First-principles data

With DFT (r2SCAN), we obtain for the (210) surface of Zr4Ni2N (Fd-3m) (no spin) a γ_surf of 2.19 J m-2. Calculations on CdAlON (Pca2₁) with the study of doping limits (r²SCAN, against HSE06's band edges) yield an n-type doping limit (E_CBM − EF) of -0.17 eV, an EF − EV at the p-type doping limit of 2.28 eV and a lesser of the p-type doping limit above EV and the n-type doping limit below EC of -0.17 eV. Calculations on the (111) surface of L12 MnPt₃ (Pm3̄m) with DFT (r2SCAN) (remark: on (111), nearest to Pt) yield a TS energy for H₂ bond scission calculated with the r2SCAN meta-GGA of -0.01 eV. Calculations on a Ni interstitial defect (Niᵢ) in BaLa₈CoSi₆O₂₆ (P3) with r²SCAN+U yield a relaxation volume Ω_rel of an interstitial nickel atom of 20.3 Å^3 and a net cell magnetic moment change ΔM for one added Ni atom of 0.00 μB. Calculations on Ni3Bi2S2 (C2/m) with DFT (r2SCAN) yield a formation enthalpy of -0.32 eV per atom. With hybrid DFT (HSE06), we obtain for PbBi₁₆O₁₉(SO₃)₇ (P1) a net spin moment of 0.00 μB per atom. With DFT (r2SCAN), we obtain for AcAu₃Zn₂ (Cmcm) a theoretical density of 12.53 g/cc, an energy relative to the most stable decomposition products of -23 meV/atom, an E_coh of 3.40 eV per atom and a DOS at EF of 0.31 per eV per atom. With r²SCAN+U, we obtain for CeMnTeO₆ (P3̄1c) a computed Eg^dir of 0.34 eV.